First-principles data

We ran r2SCAN+rVV10 on CrSiTeO8 (space group No. 14) and found that its mean atomic volume is 14 Å³ per atom.